Calculated properties

When the ligand transfer F* + HBr → Br* + HF, which hands Br to a top Ga atom (originally bonded to 5 F) on fivefold site on the (01$\bar{1}$2) surface of GaF$_{3}$ (2.01 nm² cell) is calculated with transition-state theory on HSE06-D3(BJ)//r²SCAN+rVV10 (remark: r2SCAN+rVV10 missed its lab check on barriers; a higher saddle may lie on the way; a lower path may exist; the saddle covers only a later part of the step), the log10 of the rate of crossing the barrier in s⁻¹ (from the gas at 1 Torr, per free site, 150 °C) is 4.5, the log10 of the rate of crossing the barrier in s⁻¹ (from the gas at 1 Torr, per free site, 250 °C) is 4.1, the log10 of the rate of crossing the barrier in s⁻¹ (from the gas at 1 Torr, per free site, 350 °C) is 3.9, the log10 of the rate constant of crossing the barrier in s⁻¹ (from the start of the path, 150 °C) is 3.3, the log10 of the rate constant of crossing the barrier in s⁻¹ (from the start of the path, 250 °C) is 5.2 and the log10 of the rate constant of crossing the barrier in s⁻¹ (from the start of the path, 350 °C) is 6.6.